{"formula": "AgAl", "sg": "Pm, no. 6", "xc": "r²SCAN", "unit-cell parameter a [Å]": 6.786, "b lattice parameter [Å]": 2.889, "cell length c [Å]": 7.090, "density [g/cm3]": 6.821, "mean nearest-neighbor separation [Å]": 2.755, "β (conventional cell) [degrees]": 109.1}
{"formula": "Se5Te3W4", "sg": "P3m1, no. 156", "xc": "r²SCAN+rVV10", "unit-cell parameter a [Å]": 3.384, "cell length c [Å]": 27.13, "density [g/cm3]": 9.337, "mean nearest-neighbor separation [Å]": 2.598, "minimum distance from W to its nearest neighbors [Å]": 2.540, "longest W–neighbour distance in the first coordination sphere [Å]": 2.706}